## In2O3 (R-3c), at 15 GPa
DFT-PBEsol results
calculated minimum direct band gap: 1.615 eV
experimental value: In2O3 (Ia-3) at ambient pressure: band gap 2.6 eV